| Formula | Space group | Case | Theory | Electron work function [eV] |
|---|---|---|---|---|
| Mo3Pt2N | P4132 | (001) surface, 6.8 Å film | r2SCAN | 4.7 |
| monoclinic PtZr<sub>2</sub>Ge<sub>2</sub>(100) slab | C2/m | 8.9 Å film | PBEsol | 4.2 |
| PtCu | Pmc21 | (110) surface, 4.5 Å film | HSE06 | 5.3 |
| orthorhombic VNbTi<sub>2</sub>O<sub>8</sub>(100) slab | Imm2 | 9.8 Å film | HSE06 | 4.8 |